| Formula | Space group | System | Functional | Remark | Quadrupolar coupling constant C$_Q$ for nitrogen-14 [MHz] |
|---|---|---|---|---|---|
| β-trisilicon tetranitride | P6$_3$/m, no. 176 | C$_\text{N}$–C$_\text{Si}$ pair, charge 0, spin 1/2, on the N site with 3 Si at a mean 1.73 Å, about Cs symmetry, nucleus: N with 1 C at 1.53 Å and 2 Si at 1.77 Å, 2.51 Å from the atom with the most spin, mean of 2 alike | DD-PBE0 on HSE06 geometries | the sign means little, as η is near 1 | -4.04 |